Simulation summary

Compound; Space group; Case; Method; Remark; Result
V4SnC2Se; #187; C-site Si, 1 out of 8; HSE12; -; DOS near EF (about ±0.4 eV) 0.280 states/eV per atom
Y3Cu9Al2; C2/m; -; hybrid DFT (HSE06); -; DOS near EF (about ±0.4 eV) 0.421 states/eV per atom
TiNbCSn; #187; Sn-site Pb (next to 6 Nb and 6 Sn), 1 out of 8; DFT (LDA); -; DOS near EF (about ±0.4 eV) 0.549 states/eV per atom
Pt3GaO8; #166; -; r2SCAN+D3(BJ); -; DOS near EF (about ±0.4 eV) 0.598 states/eV per atom
ordered Cd0.875Zn0.125O; #123; Cd-site Cu (site 3 of 4), 1 out of 14; DFT (r2SCAN); doubtful: two programs disagree under PBEsol; "DOS near EF (about ±0.4 eV) 0.041 states/eV per atom; total magnetization of the cell 1.048 Bohr magnetons; maximum local spin moment 0.659 Bohr magnetons"
Ca2ScPt4Si3; #21; neutral interstitial O, 30-atom host supercell; DFT (r2SCAN); doubtful: the average over energy may be far from the value at the Fermi level itself, and can even change the other way; DOS near EF (about ±0.4 eV) 0.472 states/eV per atom
Pt5Pd2Zn; #55; -; DFT-PBEsol; -; DOS near EF (about ±0.4 eV) 1.095 states/eV per atom
Zr3Co4Ge4; #12; -; MS0; -; DOS near EF (about ±0.4 eV) 0.603 states/eV per atom
A15 V3Al; -; Al-site Ge, 12.5% Ge doping; DFT-PBEsol; -; DOS near EF (about ±0.4 eV) 1.456 states/eV per atom
D019 WIr3; #194; Ir-site Mg, 1 out of 18; vdW-DF3-opt1; -; DOS near EF (about ±0.4 eV) 0.591 states/eV per atom
Hf4Co7Ge6; Im-3m; -; MS-PBEl; -; DOS near EF (about ±0.4 eV) 0.511 states/eV per atom
Pd9GaSn2; #107; neutral Ga-on-Sn antisite (site 2 of 2), 24-atom host supercell; N12; -; DOS near EF (about ±0.4 eV) 0.358 states/eV per atom
HfZrCSb; P63mc; neutral Sb vacancy, 32-atom cell; v2-sregTM; -; DOS near EF (about ±0.4 eV) 0.501 states/eV per atom
SrMg4AgZn2; #166; -; hybrid DFT (HSE06); -; "DOS near EF (about ±0.4 eV) 0.370 states/eV per atom; Hill-averaged shear modulus GH 19.91 GPa; Young's modulus (Voigt–Reuss–Hill average) 50.06 GPa; elastic stiffness constant C11 77.59 GPa; elastic stiffness constant C12 21.99 GPa; elastic stiffness constant C13 19.33 GPa"
SrScP; #129; -; DFT (LDA); -; DOS near EF (about ±0.4 eV) 0.947 states/eV per atom
YbPb; #123; neutral Pb vacancy defect, 32-atom host supercell; DFT-PBEsol; doubtful; DOS near EF (about ±0.4 eV) 4.826 states/eV per atom
CoPtNi2Si5; #156; -; hybrid DFT (HSE06); -; DOS near EF (about ±0.4 eV) 0.276 states/eV per atom
Co3Ni5Cu2; #156; Co-site Fe (site 3 of 3), 16.7% Fe doping; OFR2; -; "DOS near EF (about ±0.4 eV) 1.025 states/eV per atom; spin polarization P close to the Fermi level -66.84 %; total magnetization of the cell 18.08 Bohr magnetons; maximum local spin moment 2.543 Bohr magnetons"
Ni3Sb; #223; Sb-site Pb, 1 out of 8; r2SCAN+SOC; -; DOS near EF (about ±0.4 eV) 1.152 states/eV per atom
Y2IrNiB2N2; #115; -; r2SCAN+rVV10; -; DOS near EF (about ±0.4 eV) 0.280 states/eV per atom
Sr2RuRhO6; #148; -; DFT-PBEsol; -; "DOS near EF (about ±0.4 eV) 0.450 states/eV per atom; spin polarization P close to the Fermi level -6.86 %; maximum local spin moment 1.356 Bohr magnetons"
Sr5Ca2; C2/m; -; hybrid DFT (HSE06); -; DOS near EF (about ±0.4 eV) 0.991 states/eV per atom
Ni7Sn8; #10; neutral Ni vacancy defect (site 1 of 5), 30-atom host supercell; BEEF-vdW; -; DOS near EF (about ±0.4 eV) 0.439 states/eV per atom
Co6Ga5Ge; #65; neutral Co vacancy defect (next to 6 Co, 7 Ga and 1 Ge), 36-atom host supercell; r2SCAN+rVV10; -; "DOS near EF (about ±0.4 eV) 0.449 states/eV per atom; spin polarization P close to the Fermi level 17.98 %; total magnetization of the cell 7.887 Bohr magnetons; maximum local spin moment 0.836 Bohr magnetons"
Ni7B3; #186; neutral interstitial C, 40-atom host supercell; DFT (r2SCAN); -; DOS near EF (about ±0.4 eV) 0.508 states/eV per atom
NiSi (nickel monosilicide); #59; Si-site Zn, 1 out of 16; SG4; -; DOS near EF (about ±0.4 eV) 0.238 states/eV per atom
Ta2Mo2SSe7; #6; Se-site Bi (site 4 of 7), 1 out of 14; HSE06+D3(BJ); -; DOS near EF (about ±0.4 eV) 0.310 states/eV per atom
ScZrF6; Fm-3m; Lu substituting for Zr, 1 in 4; DFT-PBEsol; -; DOS near EF (about ±0.4 eV) 0.513 states/eV per atom
Sc2Cu3AgAl6; #187; -; DFT (r2SCAN); -; "DOS near EF (about ±0.4 eV) 0.279 states/eV per atom; formation energy referenced to the P6/mmm phases of ScCu2Al3 and ScAg2Al3 8.579 meV per atom"
HfTi2Mn8Zn; #156; Mn-site W (next to 3 Hf, 6 Mn and 3 Ti), 4.17% W doping; SOGGA11; -; DOS near EF (about ±0.4 eV) 1.267 states/eV per atom
α-SnO; P4/nmm; -; hybrid DFT (HSE06); -; DOS near EF (about ±0.4 eV) 0.021 states/eV per atom
V3Te2; #139; -; HSEsol; -; DOS near EF (about ±0.4 eV) 0.516 states/eV per atom